DFT (r2SCAN) gives Ta3Si [I-4, No. 82] an incompressibility of 220 GPa.

revTPSS gives GaB4P4Sb [Imm2] a reflectance at 589 nm of 31.35 %, a real part of the complex refractive index at 589 nm of 3.543, an extinction coefficient at 589 nm of 0.084, a real part of the complex refractive index at 193 nm of 1.810 and an extinction coefficient at 193 nm of 3.288.

DFT (r2SCAN) gives Hf3VCo4 [P4/mmm] an average volume per atom of 15 Å³ per atom.

PET-MAD-S 1.6 (machine-learned potential) gives ordered Sr0.5Ca0.5P2 [C2, No. 5] a formation energy from the elements of -0.8 eV per atom.